Compound; Space group; Method; Remark; Result
LuBiO₃; No. 161; r2SCAN; signs depend on the cell's orientation; "lattice contribution to the linear electro-optic coefficient r33 -11.4 pm/V; lattice contribution to the linear electro-optic coefficient r13 -10.5 pm/V; lattice contribution to the linear electro-optic coefficient r51 -10.1 pm/V; lattice contribution to the linear electro-optic coefficient r22 -5.86 pm/V"
Zr2(AsO4)2(SO4); Cc; r2SCAN; signs depend on the cell's orientation; "lattice contribution to the linear electro-optic coefficient r11 0.71 pm/V; lattice contribution to the linear electro-optic coefficient r31 0.67 pm/V; lattice contribution to the linear electro-optic coefficient r53 0.65 pm/V; lattice contribution to the linear electro-optic coefficient r13 -0.80 pm/V; lattice contribution to the linear electro-optic coefficient r62 0.56 pm/V; lattice contribution to the linear electro-optic coefficient r42 0.49 pm/V"
TiAuIn; No. 216; r2SCAN; signs depend on the cell's orientation; lattice contribution to the linear electro-optic coefficient r41 -0.61 pm/V
AgCuGa₂O₄; No. 187; r2SCAN; signs depend on the cell's orientation; lattice contribution to the linear electro-optic coefficient r22 0.08 pm/V
Sr₂CaP₂; No. 36; r²SCAN and r²SCAN+rVV10; signs depend on the cell's orientation; "lattice contribution to the linear electro-optic coefficient r23 1.59 pm/V; lattice contribution to the linear electro-optic coefficient r13 1.14 pm/V; lattice contribution to the linear electro-optic coefficient r42 0.59 pm/V; lattice contribution to the linear electro-optic coefficient r33 -0.56 pm/V; lattice contribution to the linear electro-optic coefficient r51 0.40 pm/V"
Sr2LaNbN4; Pmn21; r2SCAN; signs depend on the cell's orientation; "lattice contribution to the linear electro-optic coefficient r33 5.05 pm/V; lattice contribution to the linear electro-optic coefficient r23 -2.27 pm/V; lattice contribution to the linear electro-optic coefficient r13 -2.17 pm/V; lattice contribution to the linear electro-optic coefficient r42 -0.50 pm/V; lattice contribution to the linear electro-optic coefficient r51 -0.61 pm/V"
CsVO2(SeO3); P21; r2SCAN; signs depend on the cell's orientation; "lattice contribution to the linear electro-optic coefficient r22 3.16 pm/V; lattice contribution to the linear electro-optic coefficient r43 2.82 pm/V; lattice contribution to the linear electro-optic coefficient r12 1.88 pm/V; lattice contribution to the linear electro-optic coefficient r32 2.09 pm/V; lattice contribution to the linear electro-optic coefficient r61 1.25 pm/V; lattice contribution to the linear electro-optic coefficient r41 -1.10 pm/V"
Pb₃ZrTi₂O₉; No. 25; r2SCAN; signs depend on the cell's orientation; "lattice contribution to the linear electro-optic coefficient r51 -33.1 pm/V; lattice contribution to the linear electro-optic coefficient r42 -19.7 pm/V; lattice contribution to the linear electro-optic coefficient r13 -5.55 pm/V; lattice contribution to the linear electro-optic coefficient r23 -5.58 pm/V; lattice contribution to the linear electro-optic coefficient r33 -3.70 pm/V"
HgGeS; No. 156; r²SCAN and r²SCAN+rVV10; signs depend on the cell's orientation; "lattice contribution to the linear electro-optic coefficient r22 1.37 pm/V; lattice contribution to the linear electro-optic coefficient r33 1.69 pm/V; lattice contribution to the linear electro-optic coefficient r51 1.85 pm/V; lattice contribution to the linear electro-optic coefficient r13 0.60 pm/V"
KLaSiS4; P21; r²SCAN and r²SCAN+rVV10; signs depend on the cell's orientation; "lattice contribution to the linear electro-optic coefficient r12 1.98 pm/V; lattice contribution to the linear electro-optic coefficient r32 1.26 pm/V; lattice contribution to the linear electro-optic coefficient r61 0.19 pm/V; lattice contribution to the linear electro-optic coefficient r52 -0.41 pm/V; lattice contribution to the linear electro-optic coefficient r22 0.53 pm/V; lattice contribution to the linear electro-optic coefficient r43 0.04 pm/V"
PbGa2O4; Ama2; r2SCAN; signs depend on the cell's orientation; "lattice contribution to the linear electro-optic coefficient r51 -2.88 pm/V; lattice contribution to the linear electro-optic coefficient r33 -0.07 pm/V; lattice contribution to the linear electro-optic coefficient r42 0.37 pm/V; lattice contribution to the linear electro-optic coefficient r13 -0.44 pm/V; lattice contribution to the linear electro-optic coefficient r23 -0.35 pm/V"
GaAl₂As₃; No. 9; r2SCAN; signs depend on the cell's orientation; "lattice contribution to the linear electro-optic coefficient r33 -0.74 pm/V; lattice contribution to the linear electro-optic coefficient r21 -0.52 pm/V; lattice contribution to the linear electro-optic coefficient r62 -0.52 pm/V; lattice contribution to the linear electro-optic coefficient r11 0.53 pm/V; lattice contribution to the linear electro-optic coefficient r42 0.37 pm/V; lattice contribution to the linear electro-optic coefficient r51 0.37 pm/V"